We ran RPBE on diffusion of the pair of substitutional S and a vacancy on Al sites along the Σ5 (310)[001] symmetric tilt grain boundary in CsCl-type RhAl (remark: not checked against measurements) and found that its migration barrier (along [001]) is 1.44 eV, its migration barrier (along [1-30]) is 3.94 eV, its migration barrier in the easiest direction minus the bulk's is -0.44 eV and its migration barrier in the easiest direction minus the bulk's, plus the segregation energy is -2.62 eV.

We ran RPBE on r²SCAN geometries on Cu diffusion via vacancies in Mo$_{3}$Si [Pm-3n] (Mo-site substitutional–vacancy pair, vacancy also on the Mo site) (remark: not checked against measurements; an upper bound; activation energies built on it missed their lab check) and found that its migration barrier (in all three dimensions) is 2.17 eV and its top of the highest hop in which the guest moves (above the lowest guest-vacancy pair) is 0.91 eV.

When Sb diffusion via vacancies in TiSi [Pnma] (replacing silicon, paired with a silicon vacancy, with b < c < a) is calculated with optB86b-vdW on r²SCAN geometries (remark: not checked against measurements; activation energies built on it missed their lab check), the migration barrier (along [010]) is 3.81 eV, the upper bound on the migration barrier (in all three dimensions) is 3.90 eV and the top of the highest hop in which the guest moves (above the lowest guest-vacancy pair) is 0.47 eV.

We ran PBEsol on r²SCAN geometries on Mn$_\text{i}$ migration in Nb [Im-3m] (remark: not checked against measurements; a lower path may be missing; activation energies built on it missed their lab check) and found that its migration barrier (in all three dimensions) is 0.12 eV.